HSE06 predicts that NbCu2KS4 in Ama2, #40 has a calculated bandgap energy of 2.7 eV. r2SCAN predicts that NpK3O2F5 in I41/a, #88 has a calculated bandgap energy of 1.4 eV.